DFT results

Formula	Space group	Case	Method	Average DOS within approximately ±0.4 eV of the Fermi level [states/eV per atom]	Total spin moment per cell [μ_B]	Highest spin magnetic moment among all atomic sites [μ_B]
RbMnAs	P4/nmm	neutral Rb vacancy, 24-atom cell	optB88-vdW	0.558	0.000	3.151